Calculated properties

- RuFeTaSc in P4mm, tetragonal: DFT-r2SCAN C_abs/V of a small sphere in water (400–700 nm) 9.0 μm²/μm³, C_abs/V of a small sphere in water (700–1350 nm) 4.1 μm²/μm³
- SnZr3N2 in P63/mmc, hexagonal: DFT-r2SCAN C_abs/V of a small sphere in water (400–700 nm) 16 μm²/μm³, C_abs/V of a small sphere in water (700–1350 nm) 3.8 μm²/μm³
- Al3InPd4 in R-3m, rhombohedral: DFT-r2SCAN C_abs/V of a small sphere in water (400–700 nm) 32 μm²/μm³, C_abs/V of a small sphere in water (700–1350 nm) 1.6 μm²/μm³
- Ga2Mg3La in Immm, orthorhombic: DFT-r2SCAN C_abs/V of a small sphere in water (400–700 nm) 13 μm²/μm³, C_abs/V of a small sphere in water (700–1350 nm) 3.5 μm²/μm³
- SnPd12Y3 in P4/mmm, tetragonal: DFT-r2SCAN C_abs/V of a small sphere in water (400–700 nm) 11 μm²/μm³, C_abs/V of a small sphere in water (700–1350 nm) 5.3 μm²/μm³
- CaPt12B6 in R-3m: DFT-r2SCAN C_abs/V of a small sphere in water (400–700 nm) 17 μm²/μm³, C_abs/V of a small sphere in water (700–1350 nm) 5.8 μm²/μm³
- Ir6Ti5Mg in Immm, orthorhombic: DFT-r2SCAN C_abs/V of a small sphere in water (400–700 nm) 8.4 μm²/μm³, C_abs/V of a small sphere in water (700–1350 nm) 4.1 μm²/μm³
- InSc2C MAX phase: DFT-r2SCAN C_abs/V of a small sphere in water (400–700 nm) 21 μm²/μm³, C_abs/V of a small sphere in water (700–1350 nm) 6.0 μm²/μm³
- RuFe3Sc2 in P63/mmc, hexagonal: DFT-r2SCAN C_abs/V of a small sphere in water (400–700 nm) 13 μm²/μm³, C_abs/V of a small sphere in water (700–1350 nm) 3.9 μm²/μm³
- GaRhNiHf in F-43m, cubic: DFT-r2SCAN C_abs/V of a small sphere in water (400–700 nm) 12 μm²/μm³, C_abs/V of a small sphere in water (700–1350 nm) 7.8 μm²/μm³
- GaPtV4 in Cmc21, orthorhombic: DFT-r2SCAN C_abs/V of a small sphere in water (400–700 nm) 9.6 μm²/μm³, C_abs/V of a small sphere in water (700–1350 nm) 3.5 μm²/μm³
- Ga2Rh2Mg in P4/mbm, tetragonal: DFT-r2SCAN C_abs/V of a small sphere in water (400–700 nm) 21 μm²/μm³, C_abs/V of a small sphere in water (700–1350 nm) 7.3 μm²/μm³
- Ba3PtAu2 in Cmmm: DFT-r2SCAN C_abs/V of a small sphere in water (400–700 nm) 18 μm²/μm³, C_abs/V of a small sphere in water (700–1350 nm) 17 μm²/μm³
- Pt2Pd2P in Ccc2, orthorhombic: DFT-r2SCAN C_abs/V of a small sphere in water (400–700 nm) 18 μm²/μm³, C_abs/V of a small sphere in water (700–1350 nm) 4.7 μm²/μm³
- MgCa2Sr2 in I4/mmm, tetragonal: DFT-r2SCAN C_abs/V of a small sphere in water (400–700 nm) 58 μm²/μm³, C_abs/V of a small sphere in water (700–1350 nm) 6.5 μm²/μm³
- Ni2La3Si2N3 in I4/mmm, tetragonal: DFT-r2SCAN C_abs/V of a small sphere in water (400–700 nm) 12 μm²/μm³, C_abs/V of a small sphere in water (700–1350 nm) 14 μm²/μm³
- NbBaS3 in P63/mmc, hexagonal: DFT-r2SCAN C_abs/V of a small sphere in water (400–700 nm) 13 μm²/μm³, C_abs/V of a small sphere in water (700–1350 nm) 6.4 μm²/μm³
- K3Pd3As2 in R-3m: r2SCAN+rVV10 C_abs/V of a small sphere in water (400–700 nm) 18 μm²/μm³, C_abs/V of a small sphere in water (700–1350 nm) 13 μm²/μm³
- La4Mg3Ir2 in P2/m: DFT-r2SCAN C_abs/V of a small sphere in water (400–700 nm) 21 μm²/μm³, C_abs/V of a small sphere in water (700–1350 nm) 6.2 μm²/μm³
- Rh4Si3P in Pm, monoclinic: DFT-r2SCAN C_abs/V of a small sphere in water (400–700 nm) 7.8 μm²/μm³, C_abs/V of a small sphere in water (700–1350 nm) 4.6 μm²/μm³
- Tb3Cu4Ge4 in Immm: DFT-r2SCAN C_abs/V of a small sphere in water (400–700 nm) 12 μm²/μm³, C_abs/V of a small sphere in water (700–1350 nm) 5.0 μm²/μm³
- Ru6HfSc5 in Immm, orthorhombic: DFT-r2SCAN C_abs/V of a small sphere in water (400–700 nm) 13 μm²/μm³, C_abs/V of a small sphere in water (700–1350 nm) 11 μm²/μm³
- Pd3Ge in I4/mcm, tetragonal: DFT-r2SCAN C_abs/V of a small sphere in water (400–700 nm) 14 μm²/μm³, C_abs/V of a small sphere in water (700–1350 nm) 3.5 μm²/μm³
- rock-salt ScP in Fm-3m, cubic: DFT-r2SCAN C_abs/V of a small sphere in water (400–700 nm) 13 μm²/μm³, C_abs/V of a small sphere in water (700–1350 nm) 3.9 μm²/μm³
- AgRhLa2 in R3m, rhombohedral: DFT-r2SCAN C_abs/V of a small sphere in water (400–700 nm) 17 μm²/μm³, C_abs/V of a small sphere in water (700–1350 nm) 6.4 μm²/μm³
- Ni2HfSi2 in I4/mmm, tetragonal: DFT-r2SCAN C_abs/V of a small sphere in water (400–700 nm) 16 μm²/μm³, C_abs/V of a small sphere in water (700–1350 nm) 8.5 μm²/μm³
- Sr3PdCu in P21/m: DFT-r2SCAN C_abs/V of a small sphere in water (400–700 nm) 35 μm²/μm³, C_abs/V of a small sphere in water (700–1350 nm) 9.4 μm²/μm³
- GaAgMgY in F-43m, cubic: DFT-r2SCAN C_abs/V of a small sphere in water (400–700 nm) 14 μm²/μm³, C_abs/V of a small sphere in water (700–1350 nm) 5.8 μm²/μm³
- LuLaO2 in R-3m, rhombohedral: DFT-r2SCAN C_abs/V of a small sphere in water (400–700 nm) 46 μm²/μm³, C_abs/V of a small sphere in water (700–1350 nm) 3.2 μm²/μm³
- PdMg2Sc in F-43m, cubic: DFT-r2SCAN C_abs/V of a small sphere in water (400–700 nm) 21 μm²/μm³, C_abs/V of a small sphere in water (700–1350 nm) 8.3 μm²/μm³
- Ga2Pt2Hf in Pmmn, orthorhombic: DFT-r2SCAN C_abs/V of a small sphere in water (400–700 nm) 15 μm²/μm³, C_abs/V of a small sphere in water (700–1350 nm) 5.3 μm²/μm³
- HfZr2Pt in P4/mmm: DFT-r2SCAN C_abs/V of a small sphere in water (400–700 nm) 16 μm²/μm³, C_abs/V of a small sphere in water (700–1350 nm) 4.1 μm²/μm³